DFT results

Within DFT-PBEsol, HfTiIr2Ag2Ga2 (P-4m2) is found to have a bulk modulus of 182 GPa. Sc4PN3 (Pm-3m) was studied in hybrid DFT (HSE06), where its bulk modulus equals 163 GPa. CaLaCoNi (Amm2) was studied in PET-OMat-S (machine-learned potential), where its bulk modulus equals 41 GPa. Within PET-OMat-S (machine-learned potential), BeCdGe2As4 (I-4) is found to have a bulk modulus of 59 GPa. Within PET-OMAD-S (machine-learned potential), W5TiAl2 (P-4m2) is found to have a bulk modulus of 221 GPa. WRu2Ir (P4/mmm) was studied in SevenNet-0 (machine-learned potential), where its bulk modulus equals 311 GPa. Within PET-OMat-S (machine-learned potential), Mg6LaTi (P4/mmm) (remark: not the ground state) is found to have a bulk modulus of 43 GPa. ZrNi2P2 (P-3m1) was studied in PET-OMAD-S (machine-learned potential), where its bulk modulus equals 163 GPa. Y2InAlS6 (R3) was studied in DFT-PBEsol, where its bulk modulus equals 75 GPa. Within PET-OMat-S (machine-learned potential), In5GaN2Bi4 (C2) is found to have a bulk modulus of 47 GPa. Within r2SCAN+D3(BJ), Cd2HgS2Se (P1) is found to have a bulk modulus of 36 GPa. Within PET-OMat-S (machine-learned potential), NiPd2Cu3P6 (R-3) is found to have a bulk modulus of 121 GPa. Within AM05, BaPd2Sn (R-3m) is found to have a bulk modulus of 59 GPa. Within rVV10, InSb3STe5 (Pm) is found to have a bulk modulus of 32 GPa. Within DFT-PBEsol, Al3PBiSb (P3m1) is found to have a bulk modulus of 55 GPa. Within PET-OMat-S (machine-learned potential), LaCu4In (F-43m) is found to have a bulk modulus of 84 GPa.